Calculated properties

Al2O3 on the In-terminated (001) face of InP, In atom (bonded to 2 O at 2.07 to 2.10 Å and 2 P at 2.52 to 2.54 Å; 0.7 Å into the InP from the interface) in a stack by HSE (remark: one small model of the interface) → In IAO charge (ground state) 0.86 e